Simulation summary

the reaction HCOOH* → HCO* + OH* on Ru(10-15) precovered with 5.9 C2H5 per nm², 1.35 nm² cell / r2SCAN+rVV10//rev-vdW-DF2 (remark: the same calculation in rev-vdW-DF2 missed its lab check on clean surfaces' barriers; the layer rearranges into a higher form than its reference, and a lower one may exist; the layer has a lower arrangement that the search missed; the barrier may be too high, as the path starts above the reactants' lowest state; the search may have missed a lower arrangement of the layer) / activation barrier from the adsorbed reactant: 0.68 eV